First-principles data

With DFT (r2SCAN), we obtain for a neutral N vacancy (4-fold site) in In5AlN2As4 (P3m1) (36-atom cell) an avg. 1NN radial relaxation around the defect (+ outward, − inward) of 0.065 Å and a largest displacement of a host atom of 0.707 Å.

With r2SCAN+D3(BJ), we obtain for a (100)-oriented Sn₃Ge₂Si surface (I-4m2) (4.3 Å thick hydrogen-passivated film) an E_vac − E_CBM of 3.1 eV.

With hybrid DFT (HSE06), we obtain for a slab cut parallel to the (110) plane of RhCu₄Al₅ (thickness ≈ 9 Å, indexed as {310} in the underlying cubic cell) a density of states within about 0.2 eV of the Fermi energy of 0.258 states/eV per atom.

Calculations on Hg_Al (next to 6 Al and 6 Co) in Co₃CuAl₃ (R3m) (dopant: Hg, 8.33%) with DFT (PBEsol) yield an a of 2.671 Å, a lattice parameter c of 42.56 Å, a mean dopant–neighbour distance over the 12 closest atoms of 2.636 Å and a volumetric strain based on volume per atom of 1.920 %.

Calculations on Bi_Pb (site 1 of 4) in Pb₇Se₂Te₅ (P-1) (substitution level 1/14) with hybrid DFT (HSE06) (remark: doubtful: it includes the strain energy of another functional's geometry) yield a substitution energy of 1.2 eV.

Calculations on a (001)-oriented KAuI₄ surface (P2₁/c) (film thickness 13.5 Å) with hybrid DFT (HSE06) yield an ionization potential (IP) of 6.1 eV.

Calculations on a (100)-oriented PtAu surface (Cmmm) (film thickness 9.7 Å) with WC (remark: doubtful: it includes the strain energy of another functional's geometry) yield a surface formation energy of 2.0 J m⁻².

With hybrid DFT (HSE06), we obtain for Al_Si in ZrCoSi (P4/nmm) (substitution level 1/8) a density of states within about 0.4 eV of the Fermi energy of 0.462 states/eV per atom.